DFT results

compound & system & method & remark & ε(+2/0) − E_VBM, 4H-SiC [eV] & ε(+1/0) − E_VBM, 4H-SiC [eV] \\
\hline
an O vacancy near the interface of SiO2 on the polar faces of 4H-SiC (model 3) & 4.4 Å into the amorphous SiO2 from interface 2, the C face, (000-1), of 4H-SiC against SiO2, at a site bonded to 2 Si & TASK & one site in one model; one charge is only metastable; the same calculation in HSE06 missed its lab check & -0.92 & -1.89 \\